1. NbVN2 [Pmm2], +2.25% biaxial strain in the (001) plane, other dimensions held: DFT-PBEsol average DOS within approximately ±0.2 eV of the Fermi level 0.132 states/eV per atom, strain-induced change in total energy 24.52 meV/atom, mean in-plane stress σ_∥ (positive = tensile) 17.37 GPa
2. Ni4SiGe [P-6m2], on the lattice of Pd4SiGe: rVV10 average DOS within approximately ±0.2 eV of the Fermi level 0.797 states/eV per atom
3. V4MoN5 [R-3m]: DFT-PBE (remark: doubtful) average DOS within approximately ±0.2 eV of the Fermi level 0.847 states/eV per atom
4. CdHgO2 [P4/mmm]: DFT-PBEsol average DOS within approximately ±0.2 eV of the Fermi level 0.171 states/eV per atom, avg. Fermi velocity v_F 3.644 10⁵ m/s
5. D03 Fe3Ni, at 12 GPa: DFT-r2SCAN average DOS within approximately ±0.2 eV of the Fermi level 0.726 states/eV per atom, avg. Fermi velocity v_F 3.303 10⁵ m/s, spin polarisation of the electronic states near the Fermi level -65.13 %, maximum spin magnetic moment on a single atom 2.871 μB
6. α-AuO2F6: r2SCAN+D3(BJ) (remark: doubtful: the average over energy may be far from the value at the Fermi level itself, and can even change the other way) average DOS within approximately ±0.2 eV of the Fermi level 0.704 states/eV per atom
7. TaTi2VSi4 [Pmm2], at 4 GPa: DFT (LDA) average DOS within approximately ±0.2 eV of the Fermi level 0.584 states/eV per atom
8. HfPdSi4 [Amm2], at 4 GPa: DFT-PBE average DOS within approximately ±0.2 eV of the Fermi level 0.450 states/eV per atom
9. CoNi3Si4 [Pm]: DFT-PBE average DOS within approximately ±0.2 eV of the Fermi level 0.278 states/eV per atom
10. Ag2CuSn [Pmn2_1]: DFT-PBE average DOS within approximately ±0.2 eV of the Fermi level 0.272 states/eV per atom
11. Mo2NbW2C5 [R-3m], at 10 GPa: DFT-PBEsol average DOS within approximately ±0.2 eV of the Fermi level 0.508 states/eV per atom
12. V2FeO6, sheet: BLYP average DOS within approximately ±0.2 eV of the Fermi level 0.688 states/eV per atom, spin polarisation of the electronic states near the Fermi level -44.79 %, maximum spin magnetic moment on a single atom 3.044 μB
13. PtReS4 [P2/m], at 4 GPa: rev-vdW-DF2 average DOS within approximately ±0.2 eV of the Fermi level 0.525 states/eV per atom
14. Ta3Mo3ZnGe [R3]: DFT-PBEsol average DOS within approximately ±0.2 eV of the Fermi level 0.788 states/eV per atom
15. CuIn2Te4 [I-4], +2% biaxial strain in the (100) plane, other dimensions held: DFT-PBE average DOS within approximately ±0.2 eV of the Fermi level 0.561 states/eV per atom
16. CuScAsCl [R3m]: PBE+D3(BJ) (remark: doubtful) average DOS within approximately ±0.2 eV of the Fermi level 0.666 states/eV per atom